{"compound": "triclinic CSi7Sn2", "space_group": "P1, triclinic", "system": "point defect V_Si[0] (site 1 of 7), 30-atom supercell, referenced to the pure elements", "method": "PET-OMat-S (machine-learned potential)", "defect formation energy [eV]": 1.60}
{"compound": "NbCrAlC", "space_group": "P-6m2", "system": "(11-20) surface, 6.0 Å film", "method": "DFT (r2SCAN)", "density of states within about 0.2 eV of the Fermi level [states/eV per atom]": 0.537, "spin polarisation near the Fermi level [%]": 19.27, "largest spin moment on one atom [μB]": 2.770}
{"compound": "Ti2Pd3Si2", "space_group": "R3m", "system": "W substituting for Ti (11-fold site), 1 in 8", "method": "DFT-PBEsol", "density of states within about 0.4 eV of the Fermi level [states/eV per atom]": 0.562}
{"compound": "InGa3Al2N6", "space_group": "P3m1", "system": "O substituting for N (next to 3 Ga and 1 In), 1 in 18", "method": "DFT-PBEsol", "lattice constant a [Å]": 3.206, "lattice constant c [Å]": 15.94, "mean distance from the doped site to its 4 nearest neighbours [Å]": 2.086, "change in volume per atom [%]": 0.879}